Simulation summary

K2(O2)F2 [P21/c] by r²SCAN → effective density of states for holes at T = 300 K 1.3e+21 per cm³, splitting between the top valence band and the next same-spin band 0.00 eV, energy offset to the valence-band maximum of the other spin channel 0.00 eV
LaCr₃(BO₃)₄ [#155] by r²SCAN+U → effective density of states for holes at T = 300 K 1.9e+20 per cm³, splitting between the top valence band and the next same-spin band 0.09 eV, energy offset to the valence-band maximum of the other spin channel 0.73 eV
GaCr₅Se₈ [#12] by r²SCAN → effective density of states for holes at T = 300 K 5.3e+19 per cm³, splitting between the top valence band and the next same-spin band 0.15 eV, energy offset to the valence-band maximum of the other spin channel 0.34 eV
AmSi2O2N2 [P1] by r²SCAN → effective density of states for holes at T = 300 K 2.6e+21 per cm³, splitting between the top valence band and the next same-spin band 0.00 eV
C₁₈H₂₂CuN₄O₈ [#2] by r²SCAN+rVV10 → effective density of states for holes at T = 300 K 4.2e+20 per cm³, splitting between the top valence band and the next same-spin band 0.83 eV, energy offset to the valence-band maximum of the other spin channel 0.66 eV
In₃UBr₇ [#1] by r²SCAN+U → effective density of states for holes at T = 300 K 8.9e+19 per cm³, splitting between the top valence band and the next same-spin band 0.20 eV, energy offset to the valence-band maximum of the other spin channel 0.13 eV
Fe3TiV2(PO4)6 [P1] by r²SCAN+U → effective density of states for holes at T = 300 K 9.1e+20 per cm³, splitting between the top valence band and the next same-spin band 0.05 eV, energy offset to the valence-band maximum of the other spin channel 2.08 eV
Ba₂CmRuO₆ [#225] by r²SCAN → effective density of states for holes at T = 300 K 5.2e+19 per cm³, splitting between the top valence band and the next same-spin band 0.00 eV, energy offset to the valence-band maximum of the other spin channel 0.36 eV
Cs3La3PuO8 [R-3m] by r²SCAN → effective density of states for holes at T = 300 K 2.5e+20 per cm³, splitting between the top valence band and the next same-spin band 0.01 eV, energy offset to the valence-band maximum of the other spin channel 1.74 eV
Sr₆Ni₅O₁₅ [#155] by r²SCAN+U → effective density of states for holes at T = 300 K 1.4e+21 per cm³, splitting between the top valence band and the next same-spin band 0.00 eV, energy offset to the valence-band maximum of the other spin channel 0.10 eV
EuReH₉ [#63] by r²SCAN → effective density of states for holes at T = 300 K 8.1e+20 per cm³, splitting between the top valence band and the next same-spin band 0.00 eV
Mg₃₀TiVO₃₂ [#123] by r²SCAN+U → effective density of states for holes at T = 300 K 6.4e+20 per cm³, splitting between the top valence band and the next same-spin band 0.04 eV, energy offset to the valence-band maximum of the other spin channel 1.00 eV